Relaxed structures from a DFT study of Zr on Al's site near the interface of amorphous ZrO2 on amorphous Al2O3

They can include metastable forms and reference structures, such as a clean host or a free molecule. Learned potentials proposed many of the starting structures, and made any amorphous part.

A periodic cell (Al103O316Zr81, charge +1), relaxed in HSE06:
500
Lattice="11 11 0 -11 11 0 0 0 23.5601" pbc="T T T"
O 0.701 4.531 0.123
Zr 0.018 17.565 0.129
Al 3.295 18.143 0.061
Zr -0.002 6.562 0.215
O 0.706 15.518 0.154
Zr 1.105 9.498 0.374
Zr 4.645 13.229 0.417
Zr 1.069 20.48 0.382
O -1.384 3.075 0.488
O 3.8 5.384 0.527
O -4.007 7.198 0.549
O 7.136 7.293 0.471
O 2.29 11.176 0.525
Zr -6.406 13.284 0.462
O 3.751 16.426 0.541
O -8.73 11.151 0.589
O -1.408 14.099 0.558
Zr 8.129 12.766 0.729
Zr -2.913 12.819 0.835
Zr 8.052 8.96 1.001
Zr -6.588 10.012 1.044
O -0.925 19.297 0.988
O -1.091 8.187 1.07
Zr -3.053 8.862 1.058
Zr 4.481 10 1.057
O 1.606 18.564 1.291
O -6.669 7.772 1.437
O -2.499 10.948 1.424
O 8.591 10.942 1.369
O 1.386 7.626 1.468
O 4.355 7.728 1.454
O -3.588 4.954 1.603
O -3.594 16.004 1.605
O 0.83 1.926 1.661
O -4.765 9.81 1.748
O 6.308 9.793 1.748
O 0.871 12.983 1.674
Zr -5.628 5.783 1.877
Zr 5.329 5.766 1.973
O 4.33 12.028 1.97
O -6.709 12.083 2.018
O 4.987 14.631 2.002
Zr -0.038 3.78 2.142
O -0.816 5.764 2.107
O -6.015 14.686 2.057
O -0.786 16.87 2.089
Zr 0.005 14.843 2.175
O 0.62 9.93 2.315
O 6.932 12.584 2.444
O 0.677 20.831 2.356
O 3.202 9.831 2.609
O -4.087 12.649 2.601
O -7.747 9.836 2.698
Zr -8.937 11.606 2.779
Zr 2.047 11.601 2.755
O 1.582 4.311 3.047
Zr -0.321 8.106 3.003
Zr -0.428 19.102 2.996
O 8.513 8.918 3.081
O -2.519 8.985 3.111
O 1.613 15.296 3.123
Zr 2.96 18.867 3.201
Zr 2.961 7.922 3.286
Zr -2.689 5.332 3.4
O 3.9 6.146 3.415
O -4.316 6.693 3.362
O 6.644 6.677 3.42
Zr -3.588 10.797 3.357
Zr 7.412 10.808 3.413
Zr -2.722 16.341 3.39
O 3.936 17.073 3.358
O -1.503 3.558 3.563
Zr 5.236 13.323 3.557
Zr -5.874 13.413 3.638
O -1.484 14.628 3.62
O 1.185 18.059 3.917
O 1.264 7.01 4.022
O 9.111 11.676 4.14
O 3.348 12.506 4.123
O -7.763 12.686 4.106
O 6.971 14.873 4.189
O -1.54 6.986 4.339
O -2.031 11.717 4.332
O -3.984 14.988 4.329
O -1.601 17.903 4.406
O -4.824 9.608 4.497
O 6.1 9.569 4.462
O -9.995 11.714 4.495
O 0.992 11.726 4.455
Zr 2.572 4.977 4.58
Zr 2.789 15.836 4.608
O -6.616 15.001 4.685
O 4.486 14.787 4.77
Zr -3.452 7.952 4.86
Zr 7.464 7.992 4.888
O 0.01 8.994 4.894
O 6.607 12.333 4.941
O -0.094 19.955 4.907
Zr 8.398 13.446 4.983
O -7.527 8.296 5.074
O 3.484 8.537 5.085
Zr -2.637 13.55 5.091
O -4.59 12.626 5.197
Zr -0.572 10.825 5.537
Zr 10.399 10.8 5.518
O -3.361 5.934 5.616
O 1.844 3.379 5.654
O -2.358 9.504 5.744
O 8.494 9.637 5.705
O 1.83 14.308 5.679
O -3.571 17.05 5.826
Zr 0.184 18.066 5.788
Zr 0.038 7.154 5.97
O -6.805 11.272 5.986
Zr -8.631 12.347 6.009
Zr 2.399 12.357 5.971
Zr 5.955 15.703 5.974
Zr -6.206 9.337 6.12
Zr -5.351 15.898 6.065
O 1.763 16.798 6.107
O -0.696 5.151 6.206
Zr 4.81 9.46 6.214
O -0.991 1.844 6.292
O 1.68 5.916 6.267
O -0.808 12.945 6.304
O 4.229 11.446 6.429
O 4.314 16.88 6.456
O -3.191 3.462 6.64
O 4.172 6.072 6.574
O -4.422 8.29 6.639
O 6.476 8.338 6.65
O -9.669 10.772 6.741
O 1.314 10.836 6.742
O -0.694 16.411 6.662
O -2.847 14.45 6.866
O -6.25 14.236 7.113
Zr 0.782 4.113 7.207
Zr -5.36 12.35 7.204
O 5.126 14.265 7.292
Zr 0.84 15.058 7.288
O 1.149 18.928 7.354
Zr -2.357 5.203 7.462
O 1.109 8.132 7.471
O -3.26 11.828 7.456
Zr -2.614 16.422 7.532
O -1.476 7.216 7.622
Zr -3.187 9.738 7.551
O 9.976 10.402 7.577
O -1.078 10.549 7.615
Zr 7.907 9.559 7.674
Zr 5.845 12.362 7.681
Zr 3.01 17.821 7.667
O -5.198 10.345 7.835
O 7.871 11.788 7.783
O 1.461 2.277 7.865
O -4.369 5.365 7.906
Zr 2.815 6.944 7.893
O -7.144 8.637 7.945
O -2.128 18.588 7.913
O 3.789 8.751 8.047
O 5.908 10.299 8.044
O 1.825 13.274 7.978
O -4.644 16.07 8.014
Zr -1.546 12.735 8.162
Zr -1.329 1.543 8.291
Zr 0.781 20.711 8.347
O -0.952 3.705 8.399
O -7.255 11.848 8.351
Zr 0.745 9.984 8.45
O 1.934 16.198 8.515
O 1.503 5.356 8.654
O -0.708 14.61 8.663
O -5.022 13.222 9.039
O 4.232 12.048 9.104
Zr -6.037 15.006 9.074
Zr 5.497 15.251 9.07
O 6.398 13.406 9.348
O -2.604 9.13 9.434
O 0.152 0.607 9.491
O -2.298 5.564 9.545
O 4.107 5.919 9.506
O -2.451 16.582 9.543
O 4.403 16.976 9.515
Zr 4.403 10.066 9.635
Zr -6.559 10.155 9.553
O -0.136 11.847 9.559
Zr -8.668 12.532 9.613
Zr -1.408 7.445 9.695
O 8.508 9.518 9.689
O -8.781 10.158 9.691
O 2.209 10.578 9.746
O 3.076 3.475 9.93
Zr 2.298 12.768 9.893
O 0.111 19.485 9.916
O 0.104 8.765 10.002
O 3.718 14.447 9.981
Zr -1.65 18.492 9.959
O -2.452 13.282 10.069
O 2.429 18.187 10.147
O 2.313 7.369 10.182
O -1.653 2.173 10.31
O -5.092 8.521 10.272
O 5.841 8.561 10.268
O -4.73 10.943 10.356
Zr 2.558 16.122 10.464
Zr -1.215 4.155 10.623
Zr 2.06 5.296 10.596
Zr -1.43 15.167 10.624
O 1.248 14.622 10.702
O -7.037 11.767 10.837
O 5.891 11.053 10.859
Zr -4.298 12.837 10.869
O -0.293 6.12 11.02
O -5.218 14.831 10.954
Zr -6.354 7.232 11.12
Zr 4.494 7.255 11.052
Zr 5.382 13 11.125
O 5.976 15.071 11.128
O -0.538 16.983 11.142
O 0.75 3.807 11.244
Zr -3.603 9.523 11.218
Zr 7.332 9.738 11.303
Zr 1.639 19.682 11.331
O -7.3 8.996 11.376
O 3.629 9.098 11.389
Zr -0.589 0.741 11.465
Zr -0.812 11.856 11.493
Zr 1.535 8.95 11.575
O -9.36 12.235 11.607
O 3.566 12.389 11.578
O -2.638 18.859 11.628
O -2.164 7.884 11.692
O -2.853 11.451 11.938
O 1.19 12.369 11.886
O -0.799 13.806 12.076
O 3.271 5.973 12.159
O -4.603 6.54 12.21
O 6.114 6.453 12.206
O 8.439 11.379 12.181
O -2.82 15.409 12.155
O 3.406 16.88 12.202
O -0.016 20.908 12.182
O -2.359 4.408 12.253
O -0.156 10.125 12.283
Al -4.55 15.705 12.293
Al -4.102 4.819 12.351
Al -7.762 11.521 12.419
Al 0.914 14.172 12.392
Al -0.799 6.991 12.54
O 0.824 7.603 12.838
O 1.215 18.308 12.844
O -4.595 13.099 12.895
Al -0.23 17.215 12.882
O -0.374 2.029 12.965
Zr 1.544 2.787 13.039
O 6.184 13.021 13.017
Al 2.617 12.138 13.057
Al -3.52 18.303 13.108
O -3.957 9.085 13.216
O 6.912 9.064 13.189
O 0.656 15.736 13.267
Al -3.507 7.35 13.356
O -8.825 10.293 13.354
O 2.014 10.321 13.401
O -6.354 10.903 13.411
O -7.563 13.063 13.412
Al 7.788 12.418 13.481
O 2.214 13.875 13.58
Al -3.022 12.361 13.658
O -1.928 17.292 13.689
O 1.816 4.619 13.763
O -1.973 6.47 13.804
Al 2.792 17.511 13.797
Al 2.833 6.267 13.887
O -1.251 11.764 13.858
Al 0.43 20.983 13.924
O 4.047 11.57 14.032
O -4.067 4.65 14.103
O 3.572 8.05 14.064
Al 0.226 10.626 14.067
Al -5.776 12.478 14.109
O -4.448 15.544 14.07
Al -2.648 15.561 14.143
O -7.412 8.093 14.158
O -2.289 2.642 14.404
Al -2.24 4.542 14.389
Al -7.394 9.878 14.438
O -2.344 13.844 14.441
Al 3.457 9.854 14.453
O 4.484 16.828 14.607
O 10.088 10.951 14.652
O 6.99 11.401 14.74
Al 5.436 12.356 14.736
Al -0.734 1.748 14.83
O 4.357 5.754 14.77
O -4.162 11.528 14.763
O 1.07 1.886 14.921
O 6.743 7.308 14.921
Al 6.834 9.62 14.858
Al -4.279 9.779 14.858
Al 1.534 15.016 14.89
O -4.311 7.318 15.019
O 0.843 12.127 15.04
Al -0.796 13.102 15.102
O 0.619 19.805 15.108
O -0.506 4.526 15.249
Al 4.878 7.476 15.184
Al 5.572 15.664 15.233
Al -6.142 7.466 15.27
Al -5.648 15.458 15.347
O 2.037 16.738 15.257
O 5.133 9.421 15.437
O -0.29 9.627 15.43
Al 1.271 4.712 15.5
O 1.952 6.369 15.455
O 5.263 13.959 15.482
O -0.167 14.772 15.525
O -5.891 9.405 15.6
O -5.929 13.656 15.597
O 8.276 9.166 15.797
O -7.699 11.127 15.766
O -2.903 9.237 15.861
O 2.852 10.528 16.01
O -2.598 16.173 15.954
Al -8.581 12.687 16.053
Al -2.8 18.308 16.085
O -2.68 5.358 16.16
Al -2.919 7.418 16.221
Al 2.156 12.2 16.238
O 2.364 14.055 16.187
O 2.415 3.558 16.255
Al 9.306 10.598 16.334
O -1.233 1.44 16.534
O -1.407 12.21 16.502
O -1.074 18.02 16.466
O -1.148 7.256 16.623
Al -1.762 10.421 16.595
Al -0.785 16.141 16.615
Al 0.123 19.319 16.65
O 5.123 11.865 16.74
Al -0.912 5.47 16.762
Al 0.052 8.545 16.785
O -6.816 7.212 16.892
O 4.265 7.408 16.906
O -5.167 15.87 17.044
Al 2.298 17.197 17.016
Al 2.482 6.524 17.136
Al 4.31 10.303 17.089
O 5.767 15.883 17.091
Al -6.691 10.357 17.152
Al 5.468 13.514 17.221
O 0.796 5.464 17.396
Al -5.523 13.331 17.361
O -3.795 13.816 17.5
O 7.225 13.908 17.531
Al -3.381 15.601 17.471
O 0.702 16.438 17.513
O 1.617 18.799 17.468
O -0.545 20.821 17.496
Al -3.514 4.744 17.593
O 1.561 8.008 17.558
O 8.051 11.097 17.714
Al 8.57 12.792 17.708
O -3.681 18.2 17.65
O -3.813 7.217 17.758
O -3.049 10.996 17.832
O -5.66 11.664 17.774
O -8.406 12.674 17.799
Al -2.518 12.655 17.762
O -0.663 9.801 17.87
Al 2.608 3.51 18.03
Al 5.625 7.739 18.009
O 2.442 12.452 17.952
Al 2.47 14.292 17.967
Al -5.563 7.607 18.065
O 5.626 9.504 18.108
O -1.475 15.324 18.1
O 3.118 16.049 18.11
O -1.326 4.53 18.237
O -5.66 9.311 18.248
O -8.157 10.131 18.239
O 3.215 5.317 18.265
O 3.085 10.09 18.491
O 4.404 14.066 18.576
O -6.567 14.23 18.589
Al 4.97 5.035 18.67
Al 4.804 15.922 18.652
Al -4.356 10.382 18.835
Al 7.043 10.251 18.865
Al 2.089 19.703 18.871
Al 2.107 8.778 19.024
O 1.206 3.568 19.149
O 1.092 14.502 19.124
Al 0.209 5.017 19.202
Al 0.123 16.041 19.203
O -3.451 16.092 19.205
Al -0.324 21.445 19.198
O -1.871 2.175 19.3
O -3.405 5.196 19.298
Al -8.325 11.578 19.308
O -1.936 13.044 19.344
O -5.871 6.534 19.394
O 5.367 6.678 19.362
Al -3.005 17.921 19.401
Al -3.091 7.115 19.491
Al -0.377 10.429 19.495
Al 2.64 11.521 19.51
O 7.728 8.841 19.646
O -10.15 11.692 19.59
O -1.274 17.771 19.613
O -3.529 8.982 19.681
O 0.548 20.01 19.714
Al -2.18 3.946 19.815
O -1.392 7.097 19.759
O 0.813 11.656 19.802
Al -2.227 14.827 19.777
O 0.652 9.079 19.966
O 1.046 6.291 20.174
O 3.012 7.946 20.248
O 6.696 11.461 20.19
O 1.103 17.229 20.164
O 2.945 19.001 20.21
O -4.403 11.48 20.328
Al 0.985 2.307 20.374
O 9.448 10.843 20.413
O -8.255 13.029 20.399
Al 0.925 13.333 20.423
O 5.308 15.402 20.445
O 2.691 13.03 20.486
O -5.712 15.503 20.472
Al -0.026 18.553 20.537
O -1.625 10.808 20.639
Al 8.254 12.346 20.646
Al 3.933 14.211 20.615
Al -7.066 14.276 20.602
Al -0.054 7.62 20.665
O -7.315 10.669 20.675
Al -2.82 12.281 20.739
O -0.774 15.195 20.747
O -0.719 4.281 20.766
O 3.706 10.665 20.839
Al 2.624 6.33 21.021
O 7.827 14.088 21.048
Al 2.659 17.339 21.01
O -3.229 14.056 21.055
O -3.698 17.968 21.133
Al -5.351 6.09 21.174
Al 5.748 6.117 21.171
O -3.878 7.067 21.159
O 2.909 4.563 21.367
Al 7.273 8.697 21.352
Al -3.881 8.809 21.384
Al -7.122 8.944 21.395
Al 3.968 8.915 21.416
Al 5.284 11.291 21.427
O 2.96 15.55 21.356
Al -5.836 11.345 21.457
O 5.687 9.384 21.606
O 5.044 13.207 21.59
O -6.009 13.301 21.646
O -5.456 9.441 21.78
Al 6.35 14.474 21.816
O -6.737 6.979 21.935
O 4.372 6.983 21.936
Al -4.659 14.49 21.879
O 0.439 2.405 22.078
O 0.413 13.414 22.14
Al 9.545 10.635 22.17
O 0.038 19.041 22.246
O 0.069 8.079 22.385
Al -1.572 10.645 22.389
O 8.473 12.01 22.399
Al -0.664 3.87 22.548
O 8.413 9.327 22.523
O -2.614 12.049 22.526
O -4.635 5.083 22.559
O -2.722 9.318 22.625
Al -0.694 14.85 22.578
O -4.602 16.106 22.578
O 1.99 6.419 22.743
O 1.927 17.36 22.678
O -1.626 5.511 22.961
O -1.607 16.489 22.954
O 0.051 21.939 22.99
Al 2.468 4.57 23.144
O -7.946 8.946 23.064
O 3.159 8.914 23.098
O -0.021 10.933 23.116
Al 2.481 15.563 23.127
O 5.126 11.329 23.218
O -6.03 11.412 23.236
O 2.776 13.795 23.439
Al 1.242 1.537 23.489
O 2.725 2.795 23.459
Al -3.291 5.684 23.539
Al 1.267 12.576 23.51
O -4.469 13.735 23.538
O 6.565 13.707 23.464
Al -3.267 16.724 23.539
Al 3.485 7.106 23.551

A periodic cell (Al103O316Zr81, net moment 1 μB), relaxed in HSE06:
500
Lattice="11 11 0 -11 11 0 0 0 23.5601" pbc="T T T"
Al -3.287 16.705 0.002
Zr -0.002 17.58 0.136
Al 3.255 18.155 0.082
O 0.71 4.52 0.158
Zr -0.007 6.546 0.241
O 0.691 15.528 0.156
Zr 1.101 9.496 0.37
Zr 4.627 13.233 0.414
Zr 1.059 20.484 0.432
O -1.378 3.056 0.521
O 3.819 5.367 0.515
O 7.116 7.262 0.53
O 2.277 11.179 0.51
Zr -6.404 13.279 0.464
O 3.728 16.437 0.544
O -4.023 7.207 0.552
O -8.729 11.147 0.62
O -1.424 14.105 0.555
Zr -2.924 12.821 0.821
Zr 8.124 12.762 0.769
Zr 8.044 8.941 1.002
O -0.918 19.298 1.029
O -1.127 8.155 1.083
Zr -3.068 8.876 1.073
Zr -6.602 10.002 1.06
Zr 4.483 9.997 1.057
O 1.614 18.557 1.283
O -6.679 7.785 1.437
O 8.579 10.926 1.388
O -2.512 10.951 1.41
O 1.36 7.63 1.482
O 4.347 7.709 1.458
O -3.593 4.962 1.604
O -3.614 15.992 1.631
O 0.854 1.937 1.691
O 0.869 12.986 1.67
O -4.779 9.822 1.772
O 6.301 9.783 1.754
Zr -5.643 5.8 1.872
Zr 5.314 5.762 2.004
O 4.322 12.027 1.965
O -6.727 12.097 2.038
O 4.98 14.627 1.991
O -0.806 5.746 2.126
O -6.02 14.684 2.055
O -0.8 16.865 2.109
Zr -0.029 3.776 2.197
Zr 0.014 14.849 2.174
O 0.602 9.938 2.303
O 0.697 20.813 2.409
O 6.94 12.567 2.516
O 3.183 9.82 2.593
O -4.106 12.652 2.558
O -7.731 9.847 2.736
Zr 2.042 11.597 2.747
Zr -8.907 11.623 2.815
Zr -0.337 8.116 3.005
O 8.482 8.899 3.093
O -2.531 9.008 3.12
O 1.602 15.313 3.138
Zr -0.402 19.069 3.062
O 1.529 4.249 3.246
Zr 2.939 18.88 3.24
O -4.326 6.705 3.349
Zr 2.934 7.914 3.291
Zr -2.705 5.332 3.399
O 3.849 6.132 3.415
Zr -3.617 10.815 3.382
Zr 7.436 10.77 3.445
Zr -2.71 16.327 3.409
O 3.925 17.09 3.352
O 6.604 6.629 3.504
O -1.529 3.559 3.568
Zr 5.219 13.332 3.557
Zr -5.853 13.417 3.635
O -1.486 14.607 3.593
O 1.194 18.085 3.942
O 1.235 7.045 4.033
O 9.113 11.695 4.132
O 3.35 12.486 4.12
O -7.74 12.711 4.156
O 6.945 14.88 4.174
O -1.558 6.994 4.335
O -1.995 11.71 4.28
O 0.994 11.724 4.449
O -3.958 14.956 4.352
O -1.625 17.912 4.411
O 6.092 9.547 4.482
O -4.834 9.563 4.492
O -9.964 11.711 4.516
Zr 2.753 15.906 4.634
Zr 2.631 4.957 4.689
O 4.454 14.81 4.731
O -6.553 15.029 4.662
Zr -3.459 7.959 4.849
Zr 7.486 7.973 4.914
O -0.01 8.999 4.901
Zr 8.373 13.448 4.997
O -0.134 19.93 4.988
O -7.529 8.265 5.123
O 3.491 8.532 5.084
O 6.567 12.358 5.054
O -4.511 12.514 5.11
Zr -2.586 13.522 5.064
Zr -0.577 10.819 5.539
Zr 10.438 10.833 5.508
O -3.398 5.947 5.604
O 8.482 9.701 5.649
O -2.383 9.53 5.742
O 1.881 14.323 5.682
O -3.47 17.016 5.849
O 2.021 3.372 5.915
O -6.727 11.227 5.913
Zr 5.921 15.693 5.945
Zr 0.023 7.174 5.978
Zr 2.395 12.349 5.958
Zr -5.277 15.947 6.04
Zr -0.011 18.068 6.008
Zr -6.189 9.307 6.134
Zr -8.533 12.318 6.082
O 1.67 16.833 6.141
O -0.734 5.184 6.218
Zr 4.819 9.459 6.209
O -1.028 1.886 6.259
O 1.655 5.939 6.279
O -0.809 12.911 6.292
O 4.197 11.431 6.432
O -0.718 16.128 6.389
O 4.235 16.853 6.397
O -3.28 3.495 6.628
O 4.152 6.029 6.568
O -4.41 8.283 6.662
O 6.554 8.356 6.694
O 1.302 10.832 6.737
O -9.657 10.796 6.781
O -2.884 14.315 6.889
O -6.049 14.26 7.012
Zr -5.329 12.345 7.136
Zr 0.707 4.159 7.253
O 5.046 14.286 7.272
Zr 0.847 15.057 7.257
O 1.197 18.967 7.409
Zr -2.437 5.253 7.467
O 1.108 8.148 7.489
O -3.265 11.777 7.474
Zr -2.491 16.262 7.526
O -1.499 7.256 7.629
Zr -3.183 9.708 7.57
Zr 7.902 9.768 7.595
O 9.997 10.446 7.565
O -1.083 10.524 7.615
Zr 5.886 12.443 7.589
Zr 2.993 17.835 7.624
O -1.528 18.297 7.669
O 7.911 11.852 7.774
O -4.458 5.394 7.888
Zr 2.793 6.934 7.916
O -5.235 10.355 7.864
O 1.017 2.267 8.028
O -7.112 8.612 7.962
O 3.831 8.734 8.039
O 5.916 10.378 7.98
O -7.434 12.148 8.041
O 1.779 13.265 7.971
O -4.565 16.091 7.997
Zr -1.578 12.722 8.148
Zr -1.166 1.611 8.31
O -1.092 3.801 8.39
Zr 0.788 20.712 8.397
Zr 0.751 10.007 8.462
O 1.793 16.323 8.534
O -0.777 14.664 8.596
O 1.438 5.384 8.666
O -5.074 13.153 9.016
Zr -5.975 14.992 8.998
O 4.295 12.097 9.125
Zr 5.399 15.284 9.065
O 6.424 13.485 9.281
O -2.384 5.648 9.548
O 4.129 5.884 9.481
O -2.607 9.114 9.467
O 8.46 9.258 9.49
Zr -8.713 12.534 9.539
O -2.403 16.579 9.534
O 4.313 17.042 9.509
O 0.119 0.514 9.582
Zr -6.515 10.077 9.59
Zr 4.43 10.075 9.591
O -8.688 10.248 9.585
O -0.195 11.82 9.56
O 3.111 3.463 9.736
Zr -1.395 7.453 9.716
O 2.258 10.624 9.698
O 3.575 14.571 9.821
Zr 2.37 12.823 9.864
Zr -1.519 18.423 9.885
O 0.138 8.78 10.037
O -2.481 13.336 10.025
O 0.141 19.58 10.065
O 2.357 7.353 10.165
O 5.851 8.557 10.236
O -1.64 2.206 10.287
O -5.134 8.507 10.305
O -4.694 10.914 10.353
O 2.413 18.264 10.357
Zr 2.436 16.194 10.462
Zr -1.298 4.208 10.602
Zr 2.161 5.181 10.589
Zr -1.374 15.129 10.621
O -6.976 11.791 10.714
O 1.156 14.641 10.689
O 5.974 10.998 10.797
Zr -4.291 12.824 10.833
O -5.177 14.829 10.901
O 0.676 3.76 11.034
Zr 4.507 7.248 11.005
O -0.364 6.121 11.056
Zr 5.555 12.936 11.073
O 5.88 15.055 11.129
O -0.443 16.968 11.12
Zr -6.45 7.238 11.166
Zr -3.607 9.506 11.243
Zr 7.416 9.657 11.219
O -7.291 9.074 11.39
O 3.647 9.123 11.355
Zr -0.533 0.873 11.511
Zr -0.754 11.783 11.509
Zr 1.62 19.8 11.55
Zr 1.582 8.895 11.585
O -9.276 12.243 11.56
O 3.68 12.596 11.579
O -2.536 18.818 11.568
O -2.165 7.897 11.745
O 1.281 12.358 11.815
O -2.805 11.431 11.916
O 8.506 11.303 12.05
O 6.169 6.451 12.147
O -0.789 13.732 12.077
O -2.763 15.41 12.135
O 3.3 6.049 12.166
O -4.646 6.516 12.237
Al -4.5 15.705 12.24
O 3.396 16.793 12.23
O -2.444 4.408 12.254
O -0.07 10.101 12.336
Al -7.678 11.553 12.345
O 0.055 21.126 12.337
Al -4.193 4.782 12.375
Al 0.92 14.136 12.385
Al -0.797 6.979 12.575
Zr 1.708 2.978 12.791
O 0.85 7.567 12.863
O 6.455 12.958 12.921
O -4.536 13.111 12.859
Al -0.21 17.209 12.878
O 1.211 18.321 12.933
O -0.247 2.196 13.024
Al 2.701 12.147 13
Al -3.461 18.286 13.049
O 6.994 9.051 13.126
O -3.953 9.067 13.23
Al -3.499 7.326 13.333
O -8.704 10.258 13.274
O -7.475 13.093 13.333
O 0.654 15.708 13.261
O -6.275 10.929 13.363
O 2.075 10.39 13.472
Al 8.083 12.133 13.608
Al -2.978 12.36 13.631
O 2.183 13.825 13.614
O 1.755 4.705 13.737
O -1.904 17.282 13.668
O -1.979 6.426 13.82
Al 2.819 17.452 13.809
Al 2.792 6.322 13.868
O 4.182 11.573 13.907
O -1.208 11.753 13.864
O -4.42 15.565 14.027
O -4.16 4.551 14.129
O -7.327 8.03 14.082
O 3.533 8.09 14.079
Al -10.463 10.476 14.074
Al 0.283 10.634 14.121
Al -5.749 12.523 14.063
Al -2.625 15.559 14.133
O -2.311 2.642 14.425
Al -2.309 4.482 14.363
Al -7.286 9.846 14.366
Al 5.592 12.446 14.394
O -2.321 13.843 14.431
Al 3.558 9.914 14.482
O 9.608 11.189 14.52
O 4.346 5.757 14.73
O -4.114 11.536 14.745
O 4.456 16.723 14.674
Al 6.831 9.541 14.828
O 6.929 11.335 14.757
O 0.969 1.116 14.938
Al -0.729 1.879 14.882
O 6.752 7.33 14.883
Al -4.243 9.791 14.853
Al 1.51 15.02 14.893
O -4.289 7.256 15.003
O 0.822 12.127 15.144
Al -0.795 13.095 15.127
Al 4.857 7.481 15.157
O 0.46 20.182 15.153
O -0.53 4.4 15.254
Al -6.098 7.396 15.252
Al -5.623 15.482 15.302
Al 5.518 15.52 15.306
O 1.996 16.751 15.258
O 5.15 9.384 15.415
O -0.256 9.601 15.448
Al 1.23 4.699 15.475
O 1.93 6.353 15.453
O -0.175 14.777 15.544
O -5.842 9.362 15.556
O -5.892 13.684 15.552
O 5.291 13.732 15.598
O -7.652 11.026 15.74
O 8.259 9.159 15.818
O -2.888 9.211 15.866
O -2.593 16.189 15.947
O 3.054 10.736 16.025
O 2.148 3.307 16.139
Al -8.728 12.427 16.069
Al -2.796 18.315 16.067
O -2.693 5.306 16.155
Al -2.916 7.377 16.202
O 2.376 14.116 16.207
Al 9.237 10.647 16.325
Al 2.159 12.283 16.273
O -1.05 18.054 16.407
O -1.435 12.198 16.506
O -1.133 1.51 16.6
O -1.151 7.199 16.608
Al -1.763 10.407 16.61
Al -0.789 16.168 16.613
Al 0.083 19.421 16.613
Al -0.937 5.4 16.753
Al 0.03 8.499 16.795
O -6.807 7.22 16.873
O 4.222 7.343 16.864
O -5.169 15.877 17.016
Al 2.265 17.219 17.009
Al 2.482 6.506 17.107
Al -6.672 10.316 17.134
O 5.748 15.841 17.109
Al 4.282 10.336 17.286
Al -5.515 13.307 17.307
O 0.774 5.409 17.362
Al 5.531 13.395 17.396
O 1.59 18.842 17.396
O -3.797 13.83 17.496
Al -3.392 15.637 17.479
O 0.688 16.46 17.525
O -0.616 20.861 17.518
Al -3.527 4.754 17.617
O 1.537 7.965 17.573
O 5.345 11.702 17.611
O 7.261 13.925 17.614
O -3.696 18.148 17.626
O -3.807 7.172 17.747
O 8.047 11.161 17.683
O -5.634 11.637 17.715
Al 8.638 12.832 17.749
O -8.435 12.576 17.79
Al -2.537 12.652 17.765
Al 2.542 3.404 17.933
O -0.675 9.765 17.881
O -3.04 10.983 17.853
Al 5.584 7.624 17.971
O 2.442 12.504 17.982
Al 2.469 14.344 17.995
O 3.179 5.195 18.113
Al -5.554 7.593 18.051
O -1.483 15.36 18.107
O 3.102 16.103 18.125
O -5.64 9.294 18.23
O 5.514 9.338 18.156
O -8.134 10.098 18.244
O -1.339 4.506 18.256
O 2.94 10.092 18.502
O -6.596 14.163 18.517
Al 4.911 4.949 18.617
O 4.367 14.114 18.627
Al 6.846 10.384 18.734
Al 4.786 15.935 18.671
Al -4.355 10.366 18.837
Al 2.066 19.686 18.847
O 1.191 3.518 19.122
Al 2.039 8.744 19.051
O 1.079 14.526 19.139
Al 0.216 4.983 19.192
O -3.461 16.114 19.221
Al 0.096 16.054 19.208
Al -0.37 21.437 19.216
O -3.407 5.194 19.326
O 5.263 6.584 19.316
Al -8.343 11.533 19.328
O -1.939 13.053 19.337
O -1.831 2.16 19.363
O -5.855 6.542 19.396
Al -3.012 17.988 19.369
Al -3.106 7.09 19.506
O 7.671 8.955 19.543
Al -0.4 10.422 19.5
Al 2.606 11.539 19.529
O -10.165 11.657 19.608
O -1.295 17.813 19.607
O -3.544 8.955 19.685
O 0.535 20.003 19.696
Al -2.183 3.938 19.846
O -1.406 7.074 19.77
O 0.777 11.668 19.799
Al -2.252 14.839 19.777
O 0.604 9.065 19.999
O 1.053 6.279 20.154
O 6.687 11.473 20.23
O 1.073 17.239 20.169
O 2.928 18.99 20.193
O 2.986 7.949 20.261
O -4.42 11.466 20.322
Al 0.955 2.279 20.375
O -8.28 13.002 20.396
Al 0.896 13.345 20.429
O -5.743 15.448 20.442
O 9.452 10.836 20.47
O 2.658 13.037 20.523
O 5.299 15.416 20.473
Al -0.046 18.57 20.545
O -1.654 10.805 20.634
Al -7.104 14.248 20.608
Al 3.915 14.217 20.62
Al -0.075 7.587 20.684
O -7.327 10.652 20.688
Al -2.837 12.279 20.726
Al 8.251 12.325 20.68
O -0.707 4.273 20.785
O 3.692 10.676 20.82
O -0.802 15.207 20.755
Al 2.623 6.329 21.04
O -3.258 14.04 21.03
Al 2.633 17.343 21.009
O -3.763 18.059 21.046
Al 5.746 6.104 21.099
O 7.815 14.082 21.067
Al -5.365 6.091 21.196
O -3.882 7.054 21.186
Al 7.254 8.797 21.249
O 2.885 4.55 21.364
Al -3.892 8.797 21.392
Al -7.138 8.923 21.398
Al 3.955 8.928 21.406
Al 5.267 11.303 21.43
O 2.939 15.559 21.353
Al -5.846 11.328 21.468
O 5.658 9.406 21.613
O 5.02 13.222 21.612
O -6.034 13.279 21.651
O -5.468 9.43 21.779
Al 6.34 14.474 21.837
O -6.759 6.986 21.935
O 4.366 6.954 21.908
Al -4.684 14.487 21.852
O 0.439 2.392 22.095
O 0.387 13.419 22.146
Al 9.533 10.628 22.218
O 0.005 19.051 22.255
O 0.059 8.047 22.4
Al -1.595 10.645 22.386
O 8.47 12.012 22.441
O 8.374 9.321 22.518
O -2.633 12.051 22.513
O -4.562 16.121 22.503
Al -0.663 3.852 22.577
O -4.655 5.081 22.59
O -2.735 9.315 22.629
Al -0.712 14.861 22.586
O 1.902 17.368 22.674
O 1.994 6.408 22.759
O -1.631 5.492 22.978
O -1.626 16.5 22.968
O 0.037 21.941 23.044
Al 2.467 4.56 23.148
O 3.163 8.902 23.094
O -7.965 8.951 23.068
O -0.036 10.91 23.1
Al 2.464 15.576 23.125
O 5.104 11.333 23.22
O -6.022 11.401 23.253
O 2.757 13.808 23.44
Al 1.237 1.532 23.516
O 2.727 2.788 23.464
Al -3.299 5.695 23.545
Al 3.513 7.091 23.534
Al 1.266 12.589 23.505
O 6.561 13.691 23.486
O -4.481 13.76 23.522
